DFT results

## (101) surface of α-cristobalite SiO2 with a single-silanol density of 4.9 nm⁻², Cl atom (in ClH3MoO3; bonded to Mo) of the adsorbed product of the step O-MoCl2(OH)2* + H2O → O-MoCl(OH)3* + HCl (earlier: MoCl5 binds at O-H and loses Cl as HCl, then H2O replaces the grafted group's Cl with OH, releasing HCl (twice)), coverage 0.61 per nm²
HSE06 ΔSCF on r2SCAN+rVV10 geometries results
remark: not checked against measurements; the product may have lower forms
Cl 2p3/2 XPS chemical shift referenced to the Cl atom bonded to H in the free HCl molecule: -3.30 eV

## the reaction SiF3N(CH3)2* → N(CH3)2* + SiF3* on Si-terminated NiSi2(111)
r2SCAN+rVV10//rev-vdW-DF2 results
remark: not checked against measurements
reaction energy E_rxn, non-interacting separate adsorbates: -0.56 eV

## TaN(100) (cubic, clean, distorted), C atom (in C3H10NSi; bonded to 3 H and Si, and to Ta of the surface) of reacted SiMe3(NHSiMe3) (split into C3H10NSi (on Ta) and C3H9Si (on Ta)), coverage 0.65 per nm²
PBEsol ΔSCF on r2SCAN+rVV10 geometries results
remark: not checked against measurements; the thin slab distorts; the surface is metastable, as it has a lower form; the slab is probably too thin, so it may be 0.4 eV off; other products may be lower
core-level C 1s binding-energy shift (relative to C bonded to 3 H and Si in gaseous SiMe3(NHSiMe3), after adding the adsorbate-free surface's work function): -1.44 eV

## gas-phase reaction AlCl3(CO) → AlCl3 + CO
PBE0-D3(BJ) results
remark: this method missed its lab check
bond dissociation enthalpy (BDE) at 298 K: 55.4 kJ mol⁻¹
reaction entropy at 298 K and 1 bar: 135 J/(mol K)

## Rh (Fm-3m, No. 225), freestanding 0.38-nm-thick (100)-oriented thin film, 2 atomic layers
r2SCAN results
remark: magnetic here, unlike the bulk, perhaps spuriously
optimized spacing between layers 1 and 2, counted from the top surface: 1.758 Å

## baddeleyite-type HfO2, N_O-Al_Hf pair, charge -1, spin 1/2, on the O site with 3 Hf at a mean 2.08 Å, about C1 symmetry, nucleus: Al with 5 O at 1.85 to 2.12 Å and 1 N at 1.99 Å, part of the defect, 1.99 Å from the atom with the most spin
r2SCAN on HSE06 geometries results
remark: this charge is never the stable one; the isotropic part lacks core polarization
isotropic ²⁷Al HFCC: -35.9 MHz
²⁷Al anisotropic hyperfine constant b (A∥ = a + 2b): 0.48 MHz

## clean TiN(100), Mo atom (in MoO2; bonded to 2 O, and to N of the surface) of the adsorbed product of the step MoO2Cl* → MoO2* + Cl* (earlier: MoO2Cl2 dissociates at its bond to Cl), coverage 0.86 per nm²
r2SCAN on r2SCAN+rVV10 geometries results
remark: the product may have lower forms
Bader charge on Mo in the ground state: 1.36 e
q_Bader(Mo) with the core hole (hole charge included): 1.04 e
gain in QTAIM electron population of the adsorbate due to the core hole (exaggerates the charge transfer): 1.15

## hydroxylated (0001) surface of α-Al2O3 with a bridging OH coverage of 15.3 per nm², ordered monolayer of the silanetriol C18H40O3Si (O-H* + R-Si(OH)3 → O-Si(OH)2R* + H2O, R = octadecyl), 5.11 molecules per nm², 1 per cell
rev-vdW-DF2 results
remark: this kind of calculation missed its lab check; such changes were mostly too negative; the silanes aren't cross-linked
work function shift ΔΦ on coating (vacuum-level step, excluding band bending): 0.96 eV

## gas-phase dissociative ionization e⁻ + CH2=CMeCOOMe → CH3OCO⁺ + CH3CCH2 + 2 e⁻, parent molecule: methyl methacrylate
r2SCAN-D4//ωB97X-D3(BJ) results
thermochemical threshold Eth(0 K): 11.52 eV

## amorphous In-Ga-Zn oxide (In:Ga:Zn = 2:1:2), In atom (bonded to 6 O; 2.78 Å from the defect) at an O vacancy holding one H (charge -1; as H on metal; the missing O was bonded to 3 In and 1 Ga; nearest metals Ga at 1.6 Å, In at 2.2 Å, In at 2.4 Å, In at 2.5 Å and Ga at 3.4 Å)
r2SCAN results
remark: such values missed their lab check, which had only other elements; a learned potential made the glass; it may ionize in a larger cell; metals trap two of the electrons, and in HSE06 such forms are almost never as stable as charge +1; includes a lasting rearrangement of the glass
indium-115 quadrupolar coupling C_Q: -209 MHz
electric-field-gradient (EFG) asymmetry η: 0.67

## one F atom replacing one O atom in amorphous In-Ga-Zn oxide (In:Ga:Zn atomic ratio 1:1:2), mean over 3 sites with 2 In + 2 Zn around the replaced O
HSE06 results
remark: a learned potential made the glass; not checked against measurements
ΔE for filling V_O with ½F2 (q = +2 → +1, EF = E_CBM, negative if favorable): -5.01 eV

## a-SiCN:H with 39 at.% H (modeled as Si36N22C28H54), one triplet O2 molecule, at one cell's lowest site, centred 2.69 Å from the nearest atom of the undisturbed glass, closest contact O to H 2.53 Å
rev-vdW-DF2 on r2SCAN+rVV10 geometries results
remark: not checked against measurements; the glass is a bond-switching model; the search can miss sites where the gas takes an electron or reacts
E_sol (vs. free gas, < 0 if bound): -0.25 eV

## O_i in an Pt(111)/a-Al2O3/Pt(111) stack, 3.9 Å inside the electrode from interface 1, 9.9×10¹³ per cm²
HSE06 results
remark: one site in one model; run without spin
charge state of the O atom by Bader charge partitioning: -0.82 e

## a-In-Ga-Zn-O (In:Ga:Zn = 1:4:1) containing an O_i defect, at a site where it rests at charge 0 as a peroxide ion, with O bonded to Ga at 1.91 Å, Zn at 1.94 Å, and O bonded to Ga at 1.86 Å, In at 2.26 Å
HISS results
remark: a learned potential made the glass; not checked against measurements, and a related check on crystals missed; a single hole may be bound too weakly; one site in one model; includes a lasting rearrangement of the glass
(−/0) acceptor level below the conduction band: 1.00 eV
(−/0) acceptor level above the valence band: 2.93 eV

## SiO2 on the polar faces of 4H-SiC (model 4), C dangling bond (backed by three Si) (charge -1; 0.9 Å into the 4H-SiC from the interface at the C face (000-1) of 4H-SiC; nearest its centre are C at 0.0 Å, Si at 1.8 Å and Si at 1.8 Å) in a stack
PBEsol on HSE06 geometries results
remark: atoms' shifts narrowly missed their lab check; one small model of the interface
defect-induced initial-state C 1s CLS of a single atom at 0.0 Å from the centre of the defect: -1.69 eV
initial-state ΔBE(Si 2p) due to the defect (avg. of 2 atoms, lower ΔBE of 2 site types 1.8 Å from defect center): -0.87 eV
initial-state ΔBE(Si 2p) due to the defect (single atom, higher ΔBE of 2 site types 1.8 Å from defect center): -0.80 eV
initial-state ΔBE(C 1s) due to the defect (avg. of 2 atoms, lower ΔBE of 2 site types 3.0 Å from defect center): -0.61 eV
defect-induced C 1s core-level binding energy shift (initial-state approximation, mean of 3 atoms at 3.0 Å from the defect centre, higher-valued of 2 groups there): -0.55 eV
defect-induced initial-state Si 2p CLS of a single atom at 3.0 Å from the centre of the defect: -0.46 eV

## bare Cu(111), ordered monolayer of the phosphonic acid C12H27O3P (R-PO(OH)2 → RPO3H* + ½ H2, R = dodecyl), 5.21 molecules per nm², 2 per cell
rev-vdW-DF2 results
number of gauche defects in the chains: 0 per cell
average number of molecule–surface bonds: 2.5 per molecule
average O(molecule)–Cu(surface) bond distance: 2.08 Å

## gaseous GaMePh⁻, singlet, anion of: methyl(phenyl)gallium
ωB97X-D3(BJ) results
Hirshfeld charge on Ga: -0.15 e
net Hirshfeld charge on the Me ligand: -0.37 e
Hirshfeld charge on the phenyl ligand: -0.49 e

## GaP, V_Ga-O_P pair, in its lowest form at each charge
HSE06 results
remark: not checked against measurements
defect relaxation volume for q = 0: -20.7 Å³
slope of the defect formation energy versus biaxial strain in the (001) plane (tensile positive) for charge state 0: 129 meV/%
strain derivative of the defect formation energy for uniaxial stress along [110] (tensile strain positive), charge state 0, minimum over defect orientations: 9 meV/%
strain sensitivity of the defect formation energy under [110] uniaxial tensile stress, signed maximum over orientations (q = 0): 117 meV/%

## polar orthorhombic Hf0.5Zr0.5O2 (space group Pca2_1) with 12.5% of the cations replaced by Al and 12.5% by Nb, stress-free, one quasi-random Hf12Zr12Al4Nb4O64 cell, uniform polarization reversal with the polar and spacer layers swapping roles
r2SCAN+rVV10 results
remark: this method missed its lab check; real films switch at far lower fields
forward-switching intrinsic Ec, from the steepest gradient of the energy–polarization path: 5.2 MV/cm
homogeneous-switching coercive field from the path's steepest slope, backward: 5.1 MV/cm

## gas-phase dissociation InH2(OiPr)⁻ → InH2 + OiPr⁻
ωB97M-V//ωB97X-D3(BJ) results
remark: not checked against measurements
dissociation energy at 0 K: 2.37 eV

## Si(100)-(2×1), with one H on each dimer atom, reaction Si-H* + Hf(NEt2)4 → Si-Hf(NEt2)3* + HNEt2 (ligand exchange on a hydrogen-ended surface), 1.18 nm² cell
transition-state theory on rev-vdW-DF2//r2SCAN+rVV10 results
remark: not checked against measurements; a lower path may exist; crowded by its periodic images
log10(k/s⁻¹) from the adsorbed state at 100 °C: 4.2
log10(k/s⁻¹) from the adsorbed state at 200 °C: 6.1
log10(k/s⁻¹) from the adsorbed state at 300 °C: 7.3
log10(k/s⁻¹) from the adsorbed state at 400 °C: 8.1

## a-In-Ga-O (cation ratio In:Ga = 2:1), O atom (bonded to 3 In; 3.80 Å from the defect) at interstitial H (charge +1; as a hydroxyl; nearest metals In at 2.5 Å, In at 2.6 Å, Ga at 2.6 Å, In at 2.6 Å and In at 2.7 Å)
LAK on r2SCAN geometries results
remark: such values missed their lab check; a learned potential made the glass; the sign means little, as η is near 1
¹⁷O NMR quadrupolar coupling parameter C_Q: -1.69 MHz

## reaction Si(OH)2F-OSi(OH)3 + HO2⁻ (aq, Si-O cleavage, anion O-O bond kept, SiO2 cluster model), 3 further explicit waters, etchant at 1 mol/L, associative path
ωB97M-V/C-PCM//B3LYP-D4 results
remark: this method missed its lab check; the change with temperature is unreliable
log10(k_Eyring/s⁻¹) per bond at 80 °C with 1 mol/L etchant: 5.0

## twofold-coordinated N with a dangling bond (bonded to two Si) near Si3N4/Al0.25Ga0.75N interfaces on polar Al0.25Ga0.75N faces, 5.5 Å into the amorphous Si3N4 from interface 1, the metal face, (0001), of Al0.25Ga0.75N against Si3N4, total charge 0, reaction: N• + H2 → N-H + H
LC-ωPBE results
remark: one path at one site in one model; an end point may not be fully relaxed; the path dips below its end; not checked against measurements
final-state energy relative to the isolated neutral dangling bond and gas-phase H2: -0.05 eV

## cleavage by aqueous HF of the Si–N bond of SiF2-NH in cyclic SiF2NH(SiH2NH)2, a cluster model for silicon nitride, 3 further explicit waters, etchant at 1 mol/L, associative path
ωB97M-V/C-PCM//B3LYP-D4 results
remark: this method missed its lab check
relative free energy ΔG of the adduct INT3 at 25 °C with the separated reactants as reference: -5.7 kJ mol⁻¹
ΔG(TS4) vs. separated reactants (Si–N cleavage, 25 °C): 4.3 kJ mol⁻¹
product-complex free energy at 25 °C, referenced to the free reactants: -63.5 kJ mol⁻¹

## NHNH/Mo(111)
detailed balance with unit sticking on RPBE//rev-vdW-DF2 results
remark: the same calculation in rev-vdW-DF2 missed its lab check on binding energies
log10 of the desorption rate constant in s⁻¹ at 200 °C: -5.9
log10 of the desorption rate constant in s⁻¹ at 300 °C: -1.9
log10 of the desorption rate constant in s⁻¹ at 400 °C: 0.8

## the gas-phase reaction Zr(OMe)3(OiPr) → Zr(OMe)3 + OiPr
CCSD(T)//PBE0-D3(BJ) results
remark: not checked against measurements
bond dissociation enthalpy (BDE) at 298 K: 482.9 kJ mol⁻¹

## Ta–O bond cleavage in TaO(OH)2-OTaO(OH)2 (a cluster model of Ta2O5) by HCl in aqueous solution, 3 further explicit waters, etchant at 1 mol/L, its parts already together, an alternative to the lowest path found, a path on which the metal first binds the new group
PBE0-D3(BJ)/SMD//B3LYP-D4 results
remark: this method missed its lab check; rough, as a constrained structure stands in for a saddle; the metal has fewer neighbors than in many solids, so may react far more easily than its film; the metal may hold too few waters; ωB97M-V's barriers on metals are below measured ones; forms with a further bridge, which can be much lower, were left out
ΔG‡ at 25 °C (maximum rise in G from the reactants or any prior minimum): 42.1 kJ mol⁻¹

## pre-abstraction complex for CoCl2 + CH3 → CoCl + CH3Cl (gas phase), triplet
ωB97M-V//ωB97X-D3(BJ) results
remark: not checked against measurements; spin-contaminated
ΔH(298 K) relative to separated reactants: -92.3 kJ mol⁻¹

## BaPtSi (P213, No. 198), r2SCAN structure
LAK results
ρλ at constant λ: 42.9 ×10⁻¹⁶ Ω m²

## gaseous SeH(SiH3)⁺, doublet, cation of: hydrido(silyl)selenium
ωB97X-D3(BJ) results
zero-point vibrational energy: 0.885 eV
lowest normal-mode frequency (harmonic): 142 cm⁻¹
highest normal-mode frequency (harmonic): 2448 cm⁻¹

## the gas-phase dissociation SiCl(OMe) → Si(OMe) + Cl
B2GP-PLYP-D3(BJ)//ωB97X-D3(BJ) results
remark: not checked against measurements
0 K bond dissociation energy: 4.59 eV